Calculated properties

HSE06+SOC predicts that the InGaAs (In fraction 0.625)/InAlP (In fraction 0.5625) heterojunction grown on InP(001) has an electron barrier from the first layer into the second of 0.761 eV, a hole barrier from the first layer into the second of 0.542 eV, a calculated first layer's gap of 0.536 eV and a calculated second layer's gap of 1.84 eV.
HSE06+SOC gives the InGaAs (In fraction 0.5625)/Al₀.₅₆₂₅Ga₀.₄₃₇₅As₀.₄₃₇₅Sb₀.₅₆₂₅ heterojunction grown on InP(001) an electron barrier from the first layer into the second of 1.06 eV, a hole barrier from the first layer into the second of -0.208 eV, a calculated first layer's gap of 0.601 eV and a calculated second layer's gap of 1.45 eV.
HSE06+SOC gives the AlAsSb (Sb fraction 0.5)/AlAs heterojunction grown on AlAs₀.₇₅Sb₀.₂₅(001) an electron barrier from the first layer into the second of -0.189 eV, a hole barrier from the first layer into the second of 0.565 eV, a calculated first layer's gap of 1.42 eV and a calculated second layer's gap of 1.79 eV.
HSE06+SOC predicts that GaP0.3125Sb0.6875/In0.0625Al0.9375P on In0.082Ga0.918As(110) has an electron barrier from the first layer into the second of -0.121 eV, a hole barrier from the first layer into the second of 1.61 eV, a calculated first layer's gap of 0.518 eV and a calculated second layer's gap of 2.01 eV.
HSE06+SOC predicts that the Si/SiSn (Sn fraction 0.0625) heterojunction grown on Si₀.₇₅Ge₀.₂₅(001) has an electron barrier from the first layer into the second of 0.139 eV, a hole barrier from the first layer into the second of -0.133 eV, a calculated first layer's gap of 0.961 eV and a calculated second layer's gap of 0.967 eV.
HSE06+SOC gives the GaAsSb (Sb fraction 0.5625)/InAlAs (In fraction 0.0625) heterojunction grown on In₀.₁₂₅Al₀.₈₇₅As(001) an electron barrier from the first layer into the second of -0.0393 eV, a hole barrier from the first layer into the second of 1.19 eV, a calculated first layer's gap of 0.786 eV and a calculated second layer's gap of 1.93 eV.
HSE06+SOC predicts that In0.3125Ga0.6875As0.75Sb0.25/In0.125Al0.75Ga0.125As0.6875Sb0.3125 on InP(001) has an electron barrier from the first layer into the second of 0.781 eV, a hole barrier from the first layer into the second of 0.334 eV, a calculated first layer's gap of 0.495 eV and a calculated second layer's gap of 1.61 eV.
HSE06+SOC gives the AlSb/AlAsSb (Sb fraction 0.5) heterojunction grown on GaSb(001) an electron barrier from the first layer into the second of -0.336 eV, a hole barrier from the first layer into the second of 0.200 eV, a calculated first layer's gap of 1.46 eV and a calculated second layer's gap of 1.32 eV.
HSE06+SOC predicts that the In₀.₃₇₅Ga₀.₆₂₅As₀.₀₆₂₅Sb₀.₉₃₇₅/In₀.₃₇₅Al₀.₆₂₅As₀.₅₆₂₅Sb₀.₄₃₇₅ heterojunction grown on In₀.₁₂₅Al₀.₈₇₅Sb(001) has an electron barrier from the first layer into the second of 0.266 eV, a hole barrier from the first layer into the second of 0.438 eV, a calculated first layer's gap of 0.246 eV and a calculated second layer's gap of 0.950 eV.
HSE06+SOC predicts that the In₀.₅Ga₀.₅As₀.₅₆₂₅P₀.₄₃₇₅/InGaP (In fraction 0.5) heterojunction grown on GaAs(001) has an electron barrier from the first layer into the second of 0.288 eV, a hole barrier from the first layer into the second of 0.390 eV, a calculated first layer's gap of 1.26 eV and a calculated second layer's gap of 1.94 eV.
HSE06+SOC predicts that the ZnCdSe (Zn fraction 0.25)/MgSe heterojunction grown on InP(001) has an electron barrier from the first layer into the second of 1.12 eV, a hole barrier from the first layer into the second of 0.900 eV, a calculated first layer's gap of 1.51 eV and a calculated second layer's gap of 3.52 eV.
HSE06+SOC gives the In₀.₄₃₇₅Ga₀.₅₆₂₅As₀.₉₃₇₅Sb₀.₀₆₂₅/AlAsSb (Sb fraction 0.4375) heterojunction grown on InP(001) an electron barrier from the first layer into the second of 0.831 eV, a hole barrier from the first layer into the second of 0.182 eV, a calculated first layer's gap of 0.539 eV and a calculated second layer's gap of 1.55 eV.